1. bare Ir(111), surface Ir atom (bonded to 9 Ir, and to N of the adsorbate; 0.1 Å above the adsorbate-free surface's top heavy atom; one of 3 alike) beside intact adsorbed NO, coverage 0.98 per nm²: r²SCAN on r²SCAN+rVV10 geometries Bader charge of Ir (ground state) 0.10 e, Bader charge of Ir (with the core hole, counting its charge) -0.05 e